Task: estimate the r2SCAN+rVV10 result for a C atom (bonded to 3 H and C; one of 4 alike) of intact adsorbed Si(OEt)4 on dried amorphous SiO2, with strained, exposed Si and 1.4 free OH per nm² (coverage 0.69 per nm²) (remark: one small patch, and a learned potential made the glass; the surface is metastable, as it has a lower form; at best metastable, as a reacted form is lower).
Answer: r(C-H) 1.09 angstrom, C-C bond distance 1.51 angstrom and vertical distance above the highest heavy atom of the adsorbate-free surface 2.3 angstrom